We ran GGA-PBEsol on OTcTi₃ in P4/nmm, No. 129 and found that its net moment is 0.00 μB per atom.
When B₂BeCN₄ in I-42m, No. 121 is calculated with r²SCAN, the net moment is 0.00 μB per atom.
When (OF2)(SF6) in P1 is calculated with r2SCAN+rVV10, the net moment is 0.00 μB per atom.
We ran r²SCAN on mercury indium selenide in I-42m, No. 121 and found that its net moment is 0.00 μB per atom.
We ran r2SCAN+rVV10 on LuNbO₃ in Ima2, No. 46 and found that its net moment is 0.00 μB per atom.
When Sr5Pd4S in P-4m2 is calculated with r²SCAN, the net moment is 0.00 μB per atom.
We ran r2SCANh on As₄BeCd in F222, No. 22 and found that its net moment is 0.00 μB per atom.
We ran r²SCAN on AsGaSi₄ in Imm2, No. 44 and found that its net moment is 0.00 μB per atom.
When BaCu2O4 in Fmmm is calculated with HSE06, the net moment is 0.00 μB per atom.
We ran r²SCAN on Ni₂P₂Rb in Cmcm, No. 63 and found that its net moment is 0.00 μB per atom.
When CuTi₃ in Pm-3n, No. 223 is calculated with r²SCAN (remark: the magnetic order is undecided), the net moment is 0.00 μB per atom.
We ran r²SCAN on lithium chromite in Pnma, No. 62 and found that its net moment is 0.00 μB per atom.